Calculated properties

| compound | method | remark | piezoelectric stress coefficient (e14) [C/m²] |
|---|---|---|---|
| Nowotny–Juza CdLiAs | DFT-r2SCAN | signs depend on the cell's orientation | 0.01 |